Simulation summary

a collision-limit estimate on ωB97M-V//PBE0-D3(BJ) with Lindemann falloff predicts that the gas-phase reaction Al(N(CH3)2)3 → Al(N(CH3)2)2 + N(CH3)2 (remark: not checked against measurements) has a log10 of an upper bound on the rate constant in s⁻¹ (300 °C, in 100 Pa of N2) of -15.6.

B2GP-PLYP-D3(BJ)//ωB97X-D3(BJ) predicts that the gas-phase dissociative ionization e⁻ + SiOCl(OH) → SiO(OH)⁺ + Cl + 2 e⁻ (remark: not checked against measurements) has a thermochemical threshold energy at 0 K of 13.51 eV.

r2SCAN+rVV10 predicts that a shorted capacitor of polar (Pca21) Hf0.5Zr0.5O2 (001) between W(110) electrodes (8 cation planes thick, ordered alloy, at +1% biaxial strain, bcc W strained to fit the film, abrupt single-domain model, polarization counted from cubic fluorite, at the interface that the polarization points toward) (remark: not checked against measurements) has an areal density of contacts from the film's O to the electrode's W of 8.7 per nm², a shortest length of contacts from the film's O to the electrode's W of 2.02 Å, a mean length of contacts from the film's O to the electrode's W of 2.09 Å, an areal density of contacts from the film's Zr to the electrode's W of 14.8 per nm², a shortest length of contacts from the film's Zr to the electrode's W of 2.82 Å and a mean length of contacts from the film's Zr to the electrode's W of 3.26 Å.

optB88-vdW//r2SCAN+rVV10 predicts that the reaction [C5H4N]* + Mo(PhEt)2 → [C5H4N]Mo(PhEt)* + PhEt (Mo(PhEt)2 = bis(ethylbenzene)molybdenum) at a full inhibitor layer of pyridine (bound by pyridine → C5H4N* + ½ H2; 4.7 per nm²) on bare W(110) (1.48 nm² cell) (remark: not checked against measurements; a structure isn't fully relaxed; from a constrained structure, not a true saddle) has a transition-state energy (relative to the separated reactants) of 4.28 eV.

DFT (r2SCAN) predicts that H on O's site in a stack of monoclinic HfO2(010) between W(110) electrodes (1.5 Å from the electrode's outer plane at interface 1, at a site bonded to 1 Hf + 2 W, 9.4×10¹³ per cm²) (remark: one site in one model; includes another atom's leaving its site; not checked against measurements) has a formation energy at the electrode's Fermi level (against H2 molecules and O2 molecules) of 3.74 eV.

HSE06 on r2SCAN geometries gives an O atom (bonded to 1 Ga and 2 Zn; 3.83 Å from the defect) at an O vacancy holding two H (charge +2; as one H on metal and a hydroxyl; the missing O was bonded to 2 Ga and 1 Zn; nearest metals Ga at 1.4 Å, Zn at 1.9 Å, Ga at 2.3 Å, Zn at 3.6 Å and Zn at 3.6 Å) in amorphous Ga-Zn oxide (Ga:Zn = 1:5) (remark: such values missed their lab check; a learned potential made the glass; includes a lasting rearrangement of the glass) a quadrupole coupling C_Q of ¹⁷O of 5.27 MHz.

RPBE + defect scattering theory gives Mg replacing Ti (Mg_Ti) in TiSi2 (Fddd) (a < b < c axis setting) (remark: not checked against measurements) a residual resistivity in the dilute limit (averaged over directions) of 30.0 μΩ cm per at.%.

RPBE//rev-vdW-DF2 predicts that I/TaSi2(10-12) adlayer system with atomic I on the Si termination (in-plane cell area 1.53 nm²) (remark: not checked against measurements) has a mean formation energy per adsorbate (0.7 per nm², against I2(g)) of -1.15 eV, a mean formation energy per adsorbate (2.6 per nm², against I2(g)) of -1.12 eV, a mean formation energy per adsorbate (3.9 per nm², against I2(g)) of -1.06 eV, a mean formation energy per adsorbate (5.2 per nm², against I2(g)) of -1.06 eV and a mean formation energy per adsorbate (6.5 per nm², against I2(g)) of -0.89 eV.

r2SCAN ΔSCF on r2SCAN+rVV10 geometries gives an O atom (bonded to H and C) of intact adsorbed acetic acid on clean p(2×2)-reconstructed Si0.5Ge0.5(100) surface with asymmetric dimers (coverage 0.82 × 10¹⁴ cm⁻²) (remark: not checked against measurements; one random arrangement of the alloy) an initial-state part of the O 1s shift (relative to O bonded to H and C in gaseous AcOH) of 1.88 eV.

DFT (r2SCAN) gives an In atom (bonded to 6 O; 3.89 Å from the defect) at interstitial H (charge -1; as a hydroxyl; nearest metals In at 2.6 Å, In at 2.6 Å, Zn at 2.7 Å, In at 2.7 Å and In at 2.9 Å) in amorphous In-Zn-O with In:Zn = 1:1 (remark: such values missed their lab check, which had only other elements; a learned potential made the glass; it may ionize in a larger cell; metals trap two of the electrons, and in HSE06 such forms are almost never as stable as charge +1) a quadrupole coupling C_Q of ¹¹⁵In of -136 MHz and a field-gradient asymmetry η of 0.59.

DFT (r2SCAN) predicts that Nb2Se3 (P21/m) (r2SCAN-optimized geometry with lattice parameters b < a < c) has a product ρλ of resistivity and mean free path (constant mean free path, from the conductivity's mean over directions) of 44.7 ×10⁻¹⁶ Ω m².

PBE0-D3(BJ)/SMD//B3LYP-D4 with no outer waters gives the aqueous conversion of [TeCl3(OH)(H2O)] (distorted square pyramidal, singlet) to [TeCl3(OH)] (seesaw, singlet) (any H2O consumed or released counted as liquid water) (remark: not checked against measurements) a standard Gibbs energy change at 25 °C of 8.7 kJ/mol.

r2SCAN+rVV10//rev-vdW-DF2 gives AlCl adsorbed on Mo(321) (remark: the same calculation in rev-vdW-DF2 missed its lab check on binding energies) a harmonic free energy of adsorption at 10 Pa (200 °C) of -2.98 eV, a harmonic free energy of adsorption at 10 Pa (300 °C) of -2.74 eV and a harmonic free energy of adsorption at 10 Pa (400 °C) of -2.50 eV.

harmonic transition-state theory on optB88-vdW//rev-vdW-DF2 predicts that the reaction Cu(acac)2* → Cu(acac)* + acac* on Al-terminated θ-CuAl2(001) precovered with 5.5 CH3 per nm² (1.83 nm² cell, acac: acetylacetonate) (remark: the same calculation in rev-vdW-DF2 missed its lab check on clean surfaces' barriers; a bond is so stretched that an adsorbate may be little more than its pieces; the layer rearranges into a higher form than its reference, and a lower one may exist; the saddle has no imaginary mode on a rigid slab; the surface itself rearranges; may be too fast, as any rise to the separated fragments isn't counted) has a log10 of the forward rate constant in s⁻¹ (200 °C) of 7.4, a log10 of the forward rate constant in s⁻¹ (300 °C) of 8.4 and a log10 of the forward rate constant in s⁻¹ (400 °C) of 9.1.

hybrid DFT (HSE06) predicts that a Mo interstitial (Mo_i) in m-HfO2 (charge +2, spin 1, about Ci symmetry, nucleus: O with 1 Mo at 2.08 Å and 3 Hf at 2.10 to 2.22 Å, 2.08 Å from the atom with the most spin, mean of 2 alike) (remark: the ground state is unsure) has an isotropic ¹⁷O hyperfine coupling a of -1.01 MHz, an axial ¹⁷O hyperfine coupling b (A∥ = a + 2b) of -3.49 MHz, a quadrupole coupling eQVzz/h of ¹⁷O of -1.75 MHz, a field-gradient asymmetry η of 0.53, a net spin on the atom (in its Voronoi cell) of 0.062 electrons and a net p spin on the atom (in its PAW sphere) of 0.025 electrons.

r2SCAN+rVV10 gives polar orthorhombic ZrO2 (space group Pca2₁) ((011) film, -1% biaxial strain, single domain, axis 1 = long axis, axis 3 ∥ P (fluorite reference)) (remark: not checked against measurements) a piezoelectric constant e33 of -1.70 C/m², a piezoelectric constant e31 of -1.31 C/m², a piezoelectric constant e32 of -1.79 C/m², a piezoelectric constant e15 of -0.16 C/m² and a piezoelectric constant e24 of 0.78 C/m².

DFT (r2SCAN) gives O-vacancy defect in amorphous Ga2O3 (structure 4, 180 atoms per cell, E_F = E_C, μ = ½E(O2)) (remark: a learned potential made the glass; not checked against measurements; corrected for the glass's own relaxation) a formation energy at the most stable site (charge +2) of 3.23 eV.

B3LYP-D4/C-PCM gives the second intermediate in In–Sb bond cleavage of In(OH)2(H2O)-SbH2 (InSb cluster model) by HCl in water (3 further explicit waters, etchant at 1 mol/L, its parts already together, a path on which the metal first binds the new group; at this point: with the bond whole and a new group other than water on the metal) a In-Sb distance (bond to the leaving group) of 3.067 Å, a In-Cl distance (new bond) of 2.440 Å and an angle between the new bond and the bond to the leaving group of 93 degrees.

B2GP-PLYP-D3(BJ)//ωB97X-D3(BJ) predicts that the reaction TeH(NCO)(g) + e⁻ → TeH(g) + NCO⁻(g) (remark: not checked against measurements) has a thermochemical threshold energy at 0 K of -1.10 eV.

PBEsol + Kubo-Greenwood predicts that randomly placed Ti vacancies in TiN (Fm-3m) (12.0 defects per 100 lattice sites, i.e. 24% of the Ti sublattice, static lattice, directionally averaged) (remark: not checked against measurements; the cells have too few levels near the Fermi level for a sure extrapolation; the true value may be far higher, owing to localization) has a residual resistivity of 883 μΩ cm and a residual resistivity per defect concentration of 73 μΩ cm per % of sites.

r2SCAN with semicore states predicts that an O atom (bonded to 4 In and 1 Zn at 2.05 to 2.63 Å) in amorphous mixed oxide of indium, gallium and zinc in the atomic proportions 5:1:6 (defect-free, melt-quenched sample 3) (remark: such values missed their lab check; a learned potential made the glass) has a quadrupole coupling C_Q of ¹⁷O of 1.15 MHz.

rev-vdW-DF2 predicts that the reaction Ru(cyclo[CH2CHCHCHCHCH])* → Ru* + cyclo[CH2CHCHCHCHCH]* on Ru(0001) precovered with 9.8 O per nm² (in-plane cell area 1.02 nm²) (remark: this method puts whole depositions too far uphill; the layer rearranges into a higher form than its reference, and a lower one may exist; an adsorbed state may be short-lived) has a reaction energy (each species adsorbed separately) of 0.87 eV.

DFT (r2SCAN) predicts that an O atom (bonded to 4 In; 3.27 Å from the defect) at an O vacancy (charge +2; the missing O was bonded to 3 In; nearest metals In at 2.1 Å, In at 2.5 Å, In at 3.3 Å, In at 3.4 Å and In at 3.5 Å) in amorphous In2O3 (remark: such values missed their lab check; a learned potential made the glass; includes a lasting rearrangement of the glass; the sign means little, as η is near 1) has a quadrupole coupling C_Q of ¹⁷O of 2.75 MHz and a field-gradient asymmetry η of 0.97.

DFT (r2SCAN) gives an ordered alloy with P on 1 of 8 N sites in AlN (P63mc) (wurtzite structure, neutral Al8N7P cell of symmetry P3m1, in tension along [0001], other stresses relaxed) a true tensile stress (at 11.9% tensile strain) of 30.0 GPa and a true tensile stress (at 12.5% tensile strain) of 30.0 GPa.

rev-vdW-DF2 predicts that HCN on Ir(111) (remark: this method missed its lab check) has an adsorption energy (negative if bound) of -1.42 eV and a formation energy (against CH4(g), NH3(g) and H2(g)) of 1.79 eV.

ωB97M-V/SMD//B3LYP-D4 gives the aqueous cleavage of the Si-O bond of SiF3-OPO(OH)2 (a cluster model of phosphosilicate glass) by F⁻ (with 3 extra explicit water molecules and 1 M etchant, via an associative route) (remark: this method missed its lab check) a Gibbs energy of the reactant complex relative to the separated reactants (25 °C) of -27.8 kJ/mol, a Gibbs energy of the first intermediate relative to the separated reactants (adduct, 25 °C) of -46.8 kJ/mol, a Gibbs energy of the second transition state relative to the separated reactants (H transfer, 25 °C) of -30.9 kJ/mol, a Gibbs energy of the second intermediate relative to the separated reactants (adduct, 25 °C) of -54.4 kJ/mol, a Gibbs energy of the third transition state relative to the separated reactants (Si-F forms and H transfer, 25 °C) of -41.6 kJ/mol and a Gibbs energy of the third intermediate relative to the separated reactants (adduct, 25 °C) of -72.1 kJ/mol.

LAK on r2SCAN geometries gives a Ga atom (neighbours O at 1.81, 1.85, 1.85 and 1.92 Å; nearest metal Zn at 2.75 Å; 3.08 Å from the defect) at interstitial H (charge 0; as H on metal; nearest metals Zn at 1.8 Å, In at 2.4 Å, Ga at 2.7 Å, In at 3.0 Å and Ga at 3.1 Å) in amorphous In-Ga-Zn oxide (In:Ga:Zn = 10:1:1) (remark: a learned potential made the glass; this form is never the stable one in HSE06) a net s spin on the atom (in its PAW sphere) of -0.003 electrons, a net p spin on the atom (in its PAW sphere) of -0.003 electrons and a net d spin on the atom (in its PAW sphere) of 0.001 electrons.

DFT (r2SCAN) predicts that a Ga atom (bonded to 5 O; 2.74 Å from the defect) at an O vacancy holding one H (charge +1; as H on metal; the missing O was bonded to 3 In and 1 Zn; nearest metals In at 2.1 Å, In at 2.1 Å, In at 2.5 Å, Zn at 2.7 Å and Ga at 3.1 Å) in non-crystalline InGaZnO4 formed by cooling at 3 kelvin per picosecond (remark: not checked against measurements; a learned potential made the glass; without the cell's charged background, about 0.2 eV higher per unit of positive charge; with the core hole its sign may differ) has an initial-state Ga 1s binding-energy shift (relative to its element's mean in the defect-free film) of 0.08 eV and an initial-state Ga 1s binding-energy shift (relative to the same atom without the defect) of 0.07 eV.

RPBE//r2SCAN+rVV10 predicts that the etch step CCl4(g) → CCl3 (on 3 Cu) + Cl (on 3 Cu), where the CCl3 is held only through its Cl, with no bond from its C to the surface (CCl4 breaking its C-Cl bond) on bare Cu(111) (0.88 nm² cell) (remark: not checked against measurements; a far lower form of the product probably exists) has a reverse barrier of 0.54 eV.

r2SCAN-D4//ωB97X-D3(BJ) gives the reaction of NbF5 with HI to form NbF4I and HF in the gas phase (remark: the same calculation in ωB97M-V missed its lab check on activation energies; the saddle lies below the separated products) an activation enthalpy at 298 K (from separated reactants, singlet path) of 30.8 kJ/mol.

PBE0-D3(BJ)//ωB97X-D3(BJ) predicts that the gas-phase dissociative electron attachment e⁻ + n-C3F7 → CF3CF2CF⁻ + F (parent molecule: heptafluoropropyl radical) (remark: not checked against measurements) has a thermochemical threshold energy at 0 K of 2.88 eV.

r2SCAN+rVV10 gives Si(111) with one Cl on every top Si atom after Cl→F exchange of 5.2 per nm² (surface area of 1.15 nm² per cell) (remark: from a provisional projection) a mean F-Si ICOHP (added F bonded to 1 Si) of -8.12 eV and a mean F-Si bond order ICOBI (added F bonded to 1 Si) of 0.67.